We ran LAK on r2SCAN geometries on a Ga atom (bonded to 4 O at 1.80 to 1.93 Å) in low-density amorphous InGaZnO4 (5.53 g/cm³) (non-defective cell, melt-quench realization 4) (remark: such values missed their lab check; a learned potential made the glass) and found that its C_Q(⁷¹Ga) is 17.7 MHz.

We ran HSE06 on r2SCAN geometries on a Ga atom (bonded to 4 O; 3.78 Å from the defect) at interstitial H (charge -1; as a hydroxyl; nearest metals In at 2.6 Å, In at 2.6 Å, In at 2.6 Å, In at 2.8 Å and In at 3.1 Å) in amorphous InGaO_x (In/Ga = 3/1) (remark: such values missed their lab check; a learned potential made the glass; it may ionize in a larger cell; metals trap two of the electrons, and in HSE06 such forms are almost never as stable as charge +1; includes a lasting rearrangement of the glass) and found that its C_Q(⁷¹Ga) is -21.0 MHz.